Calculations on C_i in GaAs (charge 0, spin 1, about Cs symmetry, nucleus: As with 1 C at 1.84 Å and 2 Ga at 2.41 Å, 1.84 Å from the atom with the most spin) with PBEsol on HSE06 geometries yield a ⁷⁵As nuclear quadrupole coupling constant of 70.4 MHz and a Voronoi spin population of the atom of 0.567 electrons.